Simulation summary

- SnBrI (space group Pnma), +0.5% biaxial strain in the (001) plane: LDA electron effective mass m* 0.40 m_0
- Be₂HgZnTeSe₃ (space group Cm), +0.8% (001) biaxial strain: r2SCAN electron effective mass m* 0.15 m_0
- NaBaHgBi (space group F-43m), +1% biaxial strain in the (111) plane: LMBJ electron effective mass m* 0.22 m_0
- C18H8B2N4O4 (space group P-1), at 1 GPa: HSE06+D3(BJ) electron effective mass m* 2.35 m_0
- Pb₄ZnSeTe₄ (space group R3m): r2SCAN electron effective mass m* 0.65 m_0
- MgAl₂GeO₆ (space group P3̄m1), -2.4% (0001) biaxial strain: rev-vdW-DF2 (remark: doubtful: the gap is so narrow that the bands may be inverted) electron effective mass m* 0.44 m_0
- Tl₂NbO₃F (space group I4mm): SCAN+rVV10 (remark: doubtful) electron effective mass m* 0.48 m_0
- K₃SbO₄ (space group Imm2): SCAN electron effective mass m* 0.52 m_0
- Bi2Se3 (space group P31c), -1% biaxial strain in the (10-10) plane: PBEsol+D3(BJ) electron effective mass m* 0.24 m_0 [experimental value: unstrained Bi2Se3 (trigonal, R-3m): electron mass = 0.15 m_e (density-of-states)]
- ZnHg₂S₂Se (space group C2): rev-vdW-DF2 electron effective mass m* 0.66 m_0
- ZrS3 (space group P21/m), -2.25% uniaxial strain along [001], other dimensions held: r2SCAN+D3(BJ) (remark: doubtful: the result may have an error that comes from the set-up or the analysis) electron effective mass m* 0.82 m_0
- Ge₄SPoTe₂ (space group Fmm2): r2SCAN electron effective mass m* 0.18 m_0
- Li₂SrGeSe₄ (space group I4̄2m), P = 1.5 GPa: AM05 electron effective mass m* 0.37 m_0
- HfTi3O8 (space group R-3m): PBEsol electron effective mass m* 0.91 m_0
- ScNbO4 (space group Cmmm), -0.8% uniaxial strain along [100]: HLE16 electron effective mass m* 0.97 m_0
- RbScTe₂ (space group R3̄m): HSE06 electron effective mass m* 0.57 m_0
- AgAuSrO2 (space group C2/c): PBEsol electron effective mass m* 1.03 m_0
- CsNa₂P (space group Pmmn): SCAN+rVV10 electron effective mass m* 0.17 m_0
- vacancy-ordered double perovskite Rb₂PtCl₆ (space group Fm3̄m): r2SCAN electron effective mass m* 0.75 m_0
- SiCl₄ (space group I4̄3m), P = 1 GPa: HSE06+D3 electron effective mass m* 0.63 m_0
- Rb₃ReO₄ (space group Imm2): r2SCAN electron effective mass m* 2.18 m_0
- InTlF₆ (space group P3): PBEsol electron effective mass m* 0.57 m_0
- Cd3HgTe4 (space group Fmm2), -0.75% uniaxial strain along [110]: r2SCAN electron effective mass m* 0.06 m_0
- CdI₃ (space group C2), +1.6% (100) biaxial strain: PBEsol (remark: doubtful) electron effective mass m* 0.69 m_0